At the B3LYP level, a neutral aluminum-site vacancy (site 2 of 4) in Al4GaIn3N8 in P3m1 (48-atom cell) (remark: doubtful: the k-mesh, or the interpolation on it, may be too coarse) shows a calculated largest eigenvalue gap in the neighborhood of the Fermi level of 0.479 eV, a net spin magnetisation per cell of 1 μ_B and a largest atomic spin magnetic moment of 0.537 μ_B.